Within DFT-LDA, NaLiZnO2 (100) (C2/m) (10.5-Å-thick slab) is found to have an E_vac − E_CBM of 2.46 eV.

K2PdF3Br (010) (Amm2) (9.9-Å-thick slab) was studied in r²SCAN+D3(BJ), where its E_vac − E_CBM equals 3.91 eV.

Within BEEF-vdW, Sn6S2SeTe3 (010) (C2/m) (12.9-Å-thick slab) is found to have an E_vac − E_CBM of 3.98 eV.

Within r²SCAN+rVV10, RbMnVCl6 (11-20) (P312) (12.6-Å-thick slab) is found to have an E_vac − E_CBM of 5.68 eV.

Within HSE, a sheet of AsP is found to have an E_vac − E_CBM of 3.79 eV.

Rb2NiSb2 (100) (Cmcm) (14.7-Å-thick slab) was studied in r²SCAN+rVV10, where its E_vac − E_CBM equals 2.49 eV.

CaBiO2I (110) (Cmcm) (10.5-Å-thick slab) was studied in DFT-LDA, where its E_vac − E_CBM equals 2.65 eV.

GdNbO4 (110) (C2/c) (9.6-Å-thick slab) was studied in r²SCAN, where its E_vac − E_CBM equals 1.56 eV.

Within GGA-PBEsol, rutile PbO2 (110) (7.1-Å-thick slab) is found to have an E_vac − E_CBM of 7.23 eV.

K2HSBr (010) (P2_1/m) (7.2-Å-thick slab) was studied in HSE, where its E_vac − E_CBM equals 1.53 eV.

Within SCAN, PbTe2 (001) (Pnnm) (11.8-Å-thick slab) is found to have an E_vac − E_CBM of 4.28 eV.

Within WC, BaMgO2 (001) (Pnma) (12.0-Å-thick slab) is found to have an E_vac − E_CBM of 1.64 eV.

Within DFT-LDA, a freestanding sheet of MgTe (R-3m) (number of layers: 2) is found to have an E_vac − E_CBM of 3.47 eV.

Within HSE, the (010) surface of Pb3Sn2S2Te3 (Cm) (4.4 Å film) is found to have an E_vac − E_CBM of 3.21 eV.

RuPS (100) (P2_1/c) (16.0-Å-thick slab) was studied in rev-vdW-DF2, where its E_vac − E_CBM equals 4.98 eV.

Ba3In2O4S2 (101) (I4/mmm) (4.2-Å-thick slab) was studied in GGA-PBEsol, where its E_vac − E_CBM equals 3.82 eV.

Within WC, RbAlO2 (110) (I-42d) (4.0-Å-thick slab) is found to have an E_vac − E_CBM of 1.66 eV.

Within DFT-LDA, a sheet of AgP2BiSe6 (R-3) (2 layers) is found to have an E_vac − E_CBM of 4.36 eV.

Within HSE, KTlCu2Cl4 (010) (I222) (14.7-Å-thick slab) is found to have an E_vac − E_CBM of 2.69 eV.

low-temperature orthorhombic NaCN (001) (Pmmn) (4.9-Å-thick slab) was studied in r²SCAN, where its E_vac − E_CBM equals 1.87 eV.

MgNiO3 (0001) (R-3) (4.5-Å-thick slab) was studied in GGA-PBEsol, where its E_vac − E_CBM equals 3.02 eV.

Within r²SCAN+D3(BJ), HfSi2C3 (100) (Imm2) (4.8-Å-thick slab) is found to have an E_vac − E_CBM of 4.18 eV.

Within HSE06+D3, a freestanding sheet of Sb2STe2 (R-3m) (1-layer slab) is found to have an E_vac − E_CBM of 4.12 eV.

A thin film exposing the (111) face of Fr2PtI6 (film thickness ~13 Å, plane indexed on the ordered lattice) was studied in mBEEF, where its E_vac − E_CBM equals 4.69 eV.